Simulation summary

V3Mo5 in Im-3m, No. 229 by DFT-PBEsol (remark: without LO-TO splitting) -> ω_max(Γ) 298 cm⁻¹
Mg2ZnAl in Amm2 by DFT-PBEsol (remark: without LO-TO splitting) -> ω_max(Γ) 307 cm⁻¹
MgCd2Sn2Te5 in R-3m, No. 166 by DFT-PBEsol (remark: without LO-TO splitting) -> ω_max(Γ) 213 cm⁻¹
Ti3Ag2Al in P4/mmm, No. 123 by EAM (force field) (remark: without LO-TO splitting) -> ω_max(Γ) 266 cm⁻¹
BeZnTe2 in P-4m2, No. 115, +1.5% biaxial strain in the (001) plane by DFT-PBEsol (remark: without LO-TO splitting) -> ω_max(Γ) 459 cm⁻¹
YTiNbIr2 in I-4m2, No. 119 by DFT-PBEsol (remark: without LO-TO splitting) -> ω_max(Γ) 288 cm⁻¹
Cd2Hg4S5Se in P3m1, No. 156 by PET-OMat-S (machine-learned potential) (remark: without LO-TO splitting) -> ω_max(Γ) 273 cm⁻¹
C8H16N2O8S2 in P-1, No. 2, at 4 GPa by r2SCAN+D3(BJ) (remark: without LO-TO splitting) -> ω_max(Γ) 3399 cm⁻¹